Calculated properties

formula & method & remark & result \\
\hline
Re contact on BP(001) & r2SCAN with HSE06 band edges & this method failed a lab check: a barrier's change between two contacts on one III–V crystal; this method failed a lab check: a barrier's change between two nitrides or other such compounds on Si or Ge & n-type barrier height 1.11 eV; p-type barrier height 0.841 eV \\
Sn(100) in contact with TiO2-terminated cubic perovskite-structured SrTiO$_{3}$(001) & r2SCAN+rVV10 with HSE06 band edges & - & n-type barrier height 0.125 eV \\